Calculated properties

Formula, Functional, L* (CIELAB colour), Redness (a*), b* value, Colour coordinate C* (CIELAB)
padmaite (BiPdSe), r2SCAN, 76, 3, -1, 3